According to perturbation theory for phonon-assisted absorption (PBEsol, moved to HSE06's band edges), GeSi2 (P-3m1) has a coefficient of phonon-mediated optical absorption at photon energies slightly above the gap of 71.0 per cm and a coefficient of phonon-mediated optical absorption at 10 K for a photon energy 0.2 eV above the energy gap of 29.2 per cm.